Calculated properties

1. orthorhombic ZrRh8Sb2 [Immm], (001) face, 6.1 Å film: GGA-PBEsol density of states within about 0.2 eV of the Fermi level 1.331 states/eV per atom
2. orthorhombic ZnVO3 [Cmcm]: DFT-LDA mean electron effective mass 1.39 m_e
3. rhombohedral HNiOF [R3m]: r²SCAN lattice constant a 3.068 Å, lattice constant c 14.13 Å
4. L12 Pd3Sn [Pm-3m], Ga substituting for Pd, 1 in 24: r²SCAN lattice constant a 4.004 Å, mean distance from the doped site to its 12 nearest neighbours 2.809 Å, change in volume per atom 0.090 %
5. ilmenite-type zinc metastannate [R-3], titanium dopant on a tin site, 1 in 8: PET-OMat-S (machine-learned potential) substitution energy -4.0 eV
6. In7N3P3As [Cm], Pb substituting for In (site 3 of 7), 1 in 14: GGA-PBEsol (remark: doubtful: it relaxed to a cell whose proportions differ from the given one's by over 8%) substitution energy 1.4 eV
7. Sc2Cu2Bi [P4/mbm]: MACE-MPA-0 (machine-learned potential) lowest optical phonon at the zone centre (negative if imaginary) 61.06 cm⁻¹
8. Ti3Sb [I4/mcm], (101) surface, 4.6 Å film: r2SCAN+SOC work function 3.7 eV
9. triclinic BaSc2Se4O12 [P-1], neutral interstitial scandium, 38-atom cell: r2SCAN+D3(BJ)-ATM calculated widest gap near the Fermi level 1.132 eV, calculated gap between filled and empty levels 0.645 eV
10. monoclinic GeSbSe [C2/m]: vdW-DF3-opt1 (remark: doubtful: it includes the strain energy of another functional's geometry) formation energy 0.0 eV/atom
11. L10 CoPt [P4/mmm], Cd substituting for Co, 1 in 16: GGA-PBEsol lattice constant a 2.671 Å, lattice constant c 3.699 Å, mean distance from the doped site to its 12 nearest neighbours 2.733 Å, change in volume per atom 1.891 %
12. orthorhombic TlCuHfSe3 [Cmcm], cadmium dopant on a thallium site, 25% Cd: GGA-PBEsol (remark: doubtful) net spin moment of the cell 0.480 μB, largest spin moment on one atom 0.120 μB
13. hexagonal TaCrAlC [P63mc], (10-10) face, 7.7 Å film: HSE density of states within about 0.2 eV of the Fermi level 0.339 states/eV per atom, spin polarisation near the Fermi level 33.07 %, largest spin moment on one atom 3.001 μB
14. orthorhombic Nb3SiN [Cmcm], (110) face, 6.3 Å film: optB88-vdW density of states within about 0.2 eV of the Fermi level 0.735 states/eV per atom
15. tetragonal TaIr3Si2 [P4/mmm]: r2SCAN+D3(BJ) volume 14 Å³/atom
16. monoclinic PdAuSn6Sb2 [C2], (100) face, 11.6 Å film: r²SCAN (remark: doubtful: the cells may differ in a second way, such as a distortion that only some of them made, so their differences needn't come from the stated change) surface energy 0.3 J/m2
17. orthorhombic TiW [Pmmn], neutral titanium-on-tungsten antisite defect (next to 12 Ti and 2 W), 32-atom cell: r²SCAN (remark: doubtful: a label or description may not fit the structure that was computed) mean outward shift of the defect site's first shell of neighbours 0.024 Å
18. Ga2NP [Pmc21], (110) surface, 6.1 Å film: HSE ionization energy 6.0 eV
19. beta-WB [Cmcm], C substituting for B, 1 in 14: SevenNet-0 (machine-learned potential) substitution energy 1.8 eV
20. InAl3Te4 [P63mc], Bi substituting for Te (site 1 of 4), 1 in 24: DFT-LDA (remark: doubtful: it includes the strain energy of another functional's geometry) substitution energy 1.5 eV
21. orthorhombic TiSi6C7 [Imm2]: GGA-PBEsol bulk modulus 212 GPa
22. Sc2Fe3Al [P63/mmc]: GGA-PBEsol density of states within about 0.4 eV of the Fermi level 0.924 states/eV per atom, spin polarisation near the Fermi level -11.44 %, largest spin moment on one atom 1.410 μB
23. tetragonal MoMn2Ga [P4/mmm], (110) face, 8.4 Å film: GGA-PBEsol (remark: doubtful) work function 4.8 eV
24. tetragonal TiFe2Al [P4/mmm], cadmium dopant on an aluminum site, 25% Cd: r²SCAN (remark: doubtful) density of states within about 0.4 eV of the Fermi level 0.753 states/eV per atom, net spin moment of the cell 12.04 μB, largest spin moment on one atom 2.365 μB
25. tetragonal Ti4CoCu3 [I4mm], (100) face, 4.3 Å film: PET-OMat-S (machine-learned potential) surface energy 1.7 J/m2
26. tetragonal Ba3ZnN2O [P4/mmm], (110) face, 11.5 Å film: HSE electron affinity 1.4 eV
27. MgAg2SiSSe3 [Cm], (010) surface, 4.1 Å film: r²SCAN ionization energy 5.8 eV
28. HgZn3Se2Te2 [P3m1], Bi substituting for Se (next to 4 Zn), 1 in 8: r²SCAN substitution energy 2.5 eV
29. tetragonal BaAgSF [P4/nmm]: HSE calculated widest gap near the Fermi level 2.553 eV, calculated gap between filled and empty levels 2.553 eV
30. orthorhombic V3W3Mo2 [Immm], (010) face, 4.4 Å film: PET-OMat-S (machine-learned potential) surface energy 2.8 J/m2
31. orthorhombic silicon diarsenide, 2D slab, 3 layers: TASK ionization energy 5.3 eV
32. tetragonal NbMoPt14 [P4/mmm], neutral platinum vacancy (site 5 of 5), 32-atom cell: r²SCAN mean outward shift of the defect site's first shell of neighbours -0.066 Å, largest shift of a host atom 0.102 Å